* Zn₂SiGeSb₄ (I4̄, #82): HISS average volume per atom 27.6 A^3/atom